DFT results

A neutral S-site vacancy in Pd<sub>5</sub>S<sub>2</sub> (P-1) (28-atom supercell) was studied in AM05, where its electronic density of states near the Fermi level (within about 0.4 eV) equals 0.634 states/eV per atom.